Formula, Space group, Case, Functional, Remark, Result
(110)-oriented MoTa surface, Pmmm, 11.7-Å-thick slab, r2SCAN meta-GGA, -, average nearest-neighbor distance 2.662 Å; film thickness measured between the outermost atomic centers 10.21 Å; minimum atomic pair distance r_min 2.559 Å
(010)-oriented Cu2MgSiSe3Te surface, Cm, 4.1-Å-thick slab, PBEsol+U, -, CBM depth below vacuum 3.81 eV
Ga3In, P4mm, "magnesium incorporated on the indium sublattice, site fraction 1/8", PET-OMat-S (machine-learned potential), doubtful: it relaxed to a cell whose proportions differ from the given one's by over 8%, substitution energy E_sub -0.57 eV
Y3Ca, -, "(0001) film, t_film ≈ 11 Å, surface ∥ parent {0001}_hex, Sr replacing the outermost Ca", DFT (PBEsol), -, average nearest-neighbor distance 3.457 Å; distance between the outermost atomic planes 9.396 Å; shortest interatomic distance between a substituted site and the remainder of the film 3.673 Å
AlAg3Au4, P4/mmm, "neutral silver-on-gold antisite (13-fold site), 32-site supercell, all Δμ = 0 relative to the elemental phases", MACE-MPA-0 (machine-learned potential), -, defect formation enthalpy ΔH_f 0.28 eV
(11-20)-oriented HgAsP surface, R3m, 7.0-Å-thick slab, DFT (PBEsol), -, IP 4.78 eV
Au4PdY, R3m, -, DFT-LDA, -, density of states N(E) averaged over approximately E_F ± 0.4 eV 0.420 states/eV per atom
K2AuSb, Cmcm, "neutral K interstitial, 32-atom cell", DD-r2SCANH, -, highest spin moment of any atom 0.025 Bohr magnetons
Sc6Al2CN, Fm-3m, "neutral Al vacancy, 40-atom cell", DFT-LDA, -, density of states N(E) averaged over approximately E_F ± 0.4 eV 0.595 states/eV per atom
(001)-oriented Fe2Y5 surface, C2/c, 10.3-Å-thick slab, vdW-DF2, -, density of states N(E) averaged over approximately E_F ± 0.2 eV 1.043 states/eV per atom
MgPbSSe, P2/m, -, DFT (PBEsol), -, bulk modulus K 63 GPa
Sc8FeCu2, C2/m, "neutral Fe-on-Cu antisite, 33-atom cell, from the pure elements", PET-OMat-S (machine-learned potential), -, defect formation enthalpy ΔH_f 0.40 eV
ZnHgS2, Pna2_1, -, Stillinger-Weber (force field), -, bulk modulus K 70 GPa
(11-20)-oriented Ba2Li2PSb surface, P-6m2, 4.7-Å-thick slab, r2SCAN meta-GGA, -, CBM depth below vacuum 1.70 eV
(010)-oriented Cu5Pd6V surface, Cmmm, 5.8-Å-thick slab, DFT (PBEsol), -, calculated VBM–CBM gap 0.00 eV
LaPTe, -, "(010) film, about 8 Å thick (on the ordered crystal's own axes), with S for the outermost Te", DFT (PBEsol), -, IP 3.98 eV